First-principles data

Formula, System, Theory, Remark, n-type barrier-height shift at the top interface compared with the unmodified one [eV]
parallel-plate capacitor of wurtzite-type Al0.67Sc0.33N(0001) with both Pt(111) plates grounded, "film 8 cation layers thick, zigzag-chain ordering of the rarer cation, fcc Pt coherently strained to the film, abrupt monodomain model, top electrode's interface-facing metal layer fully substituted by Al, P pointing away from the bottom interface", LDA on r2SCAN+rVV10 geometries, not checked against measurements; an electrode reconstructed, -0.80
a shorted capacitor of wurtzite Al0.67Sc0.33N (0001) between Mo(110) electrodes, "8 cation planes thick, ordered alloy with zigzag chains of the rarer cation, bcc Mo strained to fit the film, abrupt single-domain model, with Ru in place of the metal of the electrode's first plane at its top interface, polarized away from the top interface", TASK on r2SCAN+rVV10 geometries, not checked against measurements; an electrode reconstructed, 0.61
(0001)-oriented wurtzite Al0.67Sc0.33N between short-circuited titanium-terminated TiN(111) electrodes, "8 cation planes thick, ordered alloy with zigzag chains of the rarer cation, rock-salt TiN strained to fit the film, single domain, with Al in place of the metal of the electrode's first plane at its top interface, polarized away from the top interface", RPBE on r2SCAN+rVV10 geometries, not checked against measurements; the electrode is strained by up to 5.6%; an interface reacted, -0.17